DFT (r2SCAN) run on In₂CdTi₂Zr in #139 finished: lowest optical phonon at the zone centre (negative if imaginary) = 74.42 cm⁻¹